First-principles data

- 4H-SiC, tantalum replacing carbon, 4H, C(k) site, q = +2, 1 unpaired e⁻, off-center Ta, no phonon-carrier scattering, n_def = 1×10²⁰ cm⁻³: PBEsol (partly with r2SCAN force constants) + T-matrix and Boltzmann transport (remark: the same calculation in r2SCAN missed its lab check on dopants that give free carriers; the defect's scattering is probably a little low; leaves out scattering by the defect's spin or reorientation; from a small supercell, whose images affect the defect strongly) defect contribution to the mean phonon scattering rate at 2 THz 11 ns⁻¹, defect contribution to the mean phonon scattering rate at 3 THz 530 ns⁻¹, defect contribution to the mean phonon scattering rate at 4 THz 250 ns⁻¹, defect contribution to the mean phonon scattering rate at 6 THz 130 ns⁻¹, defect contribution to the mean phonon scattering rate at 8 THz 210 ns⁻¹, defect contribution to the mean phonon scattering rate at 12 THz 240 ns⁻¹
- alpha-Al2O3 (R-3c), interstitial Co, charge +1, 2 unpaired electrons, no free-carrier scattering, 1e20 defects/cm³: PBEsol (partly with r2SCAN force constants) + T-matrix and Boltzmann transport (remark: the same calculation in r2SCAN missed its lab check on dopants that give free carriers; the defect's scattering is probably a little low; leaves out scattering by the defect's spin or reorientation) defect contribution to the mean phonon scattering rate at 2 THz 1.3 ns⁻¹, defect contribution to the mean phonon scattering rate at 3 THz 8.0 ns⁻¹, defect contribution to the mean phonon scattering rate at 4 THz 42 ns⁻¹, defect contribution to the mean phonon scattering rate at 6 THz 150 ns⁻¹, defect contribution to the mean phonon scattering rate at 8 THz 130 ns⁻¹, defect contribution to the mean phonon scattering rate at 12 THz 150 ns⁻¹
- beta-Ga2O3 (C2/m), Cr on Ga's site, octahedral Ga site, charge +1, 2 unpaired electrons, no free-carrier scattering, 1e20 defects/cm³: PBEsol (partly with r2SCAN force constants) + T-matrix and Boltzmann transport (remark: the same calculation in r2SCAN missed its lab check on dopants that give free carriers; the defect's scattering is probably a little low; leaves out scattering by the defect's spin or reorientation; the change in the bonds probably reaches beyond the atoms calculated; sensitive to a small gap between the defect's levels) defect contribution to the mean phonon scattering rate at 1.5 THz 2.4 ns⁻¹, defect contribution to the mean phonon scattering rate at 2 THz 11 ns⁻¹, defect contribution to the mean phonon scattering rate at 3 THz 45 ns⁻¹, defect contribution to the mean phonon scattering rate at 4 THz 41 ns⁻¹, defect contribution to the mean phonon scattering rate at 6 THz 57 ns⁻¹
- bixbyite In2O3 (Ia-3), lanthanum replacing indium, indium site of C2 point symmetry, charge q = +2, scattering from mobile carriers omitted, [defect] = 1 × 10²⁶ m⁻³: PBEsol (partly with r2SCAN force constants) + T-matrix and Boltzmann transport (remark: the same calculation in r2SCAN missed its lab check on dopants that give free carriers; the defect's scattering is probably a little low; rough, as an atom is too loosely held to be harmonic) defect contribution to the mean phonon scattering rate at 0.5 THz 1.2 ns⁻¹, defect contribution to the mean phonon scattering rate at 1 THz 43 ns⁻¹, defect contribution to the mean phonon scattering rate at 1.5 THz 150 ns⁻¹, defect contribution to the mean phonon scattering rate at 2 THz 110 ns⁻¹, defect contribution to the mean phonon scattering rate at 3 THz 120 ns⁻¹, defect contribution to the mean phonon scattering rate at 4 THz 97 ns⁻¹